compound & symmetry & system & functional & remark & result \\
\hline
β-Ga$_{2}$O$_{3}$ (010) surface without adsorbates & - & Cl atom (in Cl4Ta; bonded to Ta) of reacted TaCl5 (split into Cl4Ta (on Ga and O) and Cl (on Ga)), adsorbate coverage of 0.73 per nm² & PBEsol ΔSCF on r2SCAN+rVV10 geometries & its lab check passed, but had no case like this; the surface is metastable, as it has a lower form; other products may be lower & Cl 2p3/2 binding energy (referenced to the vacuum level of the adsorbate-free surface, calibrated to one measured line) 204.45 eV \\
alpha-quartz silica & - & complex of a Ge atom occupying a Si lattice site and a missing O atom, total magnetic moment 1 μB for q = +1 and 0 μB for q = 0, metastable configuration at q = 0 & DFT (r2SCAN) & one charge is never the lowest (negative U); this method missed its lab check & (1+/0) charge transition level above the VBM 2.55 eV; (1+/0) charge transition level below the CBM 4.06 eV \\
(0001)-oriented β-Si$_{3}$N$_{4}$ with 6.0 NH$_{2}$ and 6.0 NH surface species per nm² & - & band of the bend of NH bonded to two Si (the 2nd highest in wavenumber of 4 such; one mode per cell) at the reacting site after the step N-H* + SiCl4 → N-SiCl3* + HCl, A$_{cell}$ = 1.5 nm² & DFT-PBEsol & not checked against measurements; the product may have lower forms; rough, from few k-points & in-plane IR intensity per cell (x + y) 220 km/mol \\
baddeleyite-type hafnium oxide & - & complex of a Ba atom occupying a Hf lattice site and a Sr atom occupying a Hf lattice site, most stable configuration of each charge state & DD-r2SCAN & the pair may not be bound; not checked against measurements & relaxation volume (charge state -4, electron reservoir at the VBM) 21.8 Å3; relaxation volume of the defect with charge -4, electron chemical potential at the CBM 16.8 Å3; strain derivative of the defect formation energy, dE_f/dε, for biaxial tension in the (001) plane, q = -4, E$_{F}$ at the VBM -733 meV/%; ∂E$_{form}$/∂ε for [100] uniaxial loading with free lateral relaxation, tensile strain positive, charge -4, Fermi energy at the VBM -237 meV/% \\
loss of one O atom from adsorbed MoO$_{2}$F$_{2}$ to the Mo(110) surface, leaving MoOF$_{2}$* and O*, at a zinc precoverage of 14.3 atoms per nm² & - & lateral cell area: 1.12 nm² & RPBE//rev-vdW-DF2 & the barrier may be too high, as the path starts above the reactants' lowest state; the clean surface was searched harder than the layer & transition-state energy relative to that on the clean surface, both referenced to the gas phase 3.73 eV \\
SiO2 on Si0.5Ge0.5(001) strained to Si & - & Si dangling bond (backed by two Si and one Ge, a centre of the Pb family) near the interface, 0.9 Å into the Si0.5Ge0.5 from interface 1, total charge 0, reaction: Si• + HCl → Si-Cl + H & RPBE & one path at one site in one model; the released atom ends up bonded, not free; not checked against measurements & ΔE$_{IS}$ vs. DB⁰ + HCl(g) 1.09 eV \\
SiH$_{2}$Cl$_{2}$* → SiHCl$_{2}$* + H* on the Si-terminated tetragonal WSi$_{2}$(112) surface with 4.8 CH$_{3}$/nm² preadsorbed & - & lateral cell area: 1.24 nm² & RPBE//rev-vdW-DF2 & the surface itself rearranges; the saddle is mainly another motion than the bond's breaking; the reactant is unbound in this method, so this means little & activation energy (E$_{a}$) relative to the adsorbed reactant state 1.82 eV \\
4H-silicon carbide & P6$_{3}$mc, no. 186 & complex of a B atom occupying a Si lattice site and the O interstitial, 4H polytype, charge -1, Cs symmetry, local vibrational mode: the 5th highest of 5, mainly a stretch of C-B, in a phonon gap & DFT (r2SCAN) & its lab check passed, but had no case like this & harmonic wavenumber ν̃ 656 cm-1; harmonic wavenumber ν̃ after ¹¹B → ¹⁰B isotope substitution of the defect boron atom 670 cm-1; ω$_{harm}$ (one ¹²C → ¹³C, 1.75 Å from defect B) 650 cm-1 \\
interstitial Ca in amorphous Ta$_{3}$N$_{5}$ & - & q = +2, E$_{F}$ = E$_{g}$/2 above the VBM, average of the lowest-energy sites of all cells & PBEsol on r2SCAN geometries & not checked against measurements; a learned potential made the glass & solution energy with respect to elemental bulk Ca -5.04 eV; solution energy relative to an isolated Ca atom -7.14 eV \\
Ge dangling bond bonded to two Si atoms and one Ge atom near the interface between SiO$_{2}$ and fully relaxed Si$_{0.25}$Ge$_{0.75}$(001) & - & 0.9 Å into the Si0.25Ge0.75 from interface 1, total charge 0, reaction: Ge• + HF → Ge-F + H & r2SCAN+rVV10 & one path at one site in one model; the released atom ends up bonded, not free; an end point may not be fully relaxed; the products have a lower arrangement; not checked against measurements & final-state energy, E$_{FS}$, with the bare neutral dangling bond and HF in the gas phase as the energy zero -0.13 eV \\
amorphous Al2O3 on amorphous SiO2 & - & O atom (bonded to 2 Si at 1.61 to 1.62 Å with an angle of 124°; 5.2 Å from the defect's centre; 2.7 Å into the amorphous SiO2 from the interface) at an O vacancy (charge 0; 0.5 Å into the amorphous Al2O3 from the interface) in a stack & HSE06 ΔSCF & atoms' shifts narrowly missed their lab check; one small model of the interface & change in the same atom's O 1s binding energy on introducing the defect -0.04 eV \\
amorphous InGaZnO$_{4}$ surface with 6.9 OH groups per nm² & - & band of the symmetric Si-O stretch of O bonded to Ga and Si (mixed with the bend of OH bonded to Ga and In; Ga-O stretch of O bonded to Ga and Si; one mode per cell) at the reacting site after the step O-H* + O-SiH3* → (O)2SiH2* + H2 (earlier: SiH3(NiPr2) binds at O-H and loses NiPr2 as HNiPr2), A$_{cell}$ = 1.2 nm² & r2SCAN+rVV10 & one small patch, and a learned potential made the glass; the product may have lower forms & d$_{avg}$ of the bonds involved in the stretching mode 1.629 Å; Cartesian IFC between the bonded atoms in the bond direction 26.4 eV/Å²; contribution of the assigned motion to the band 43 % \\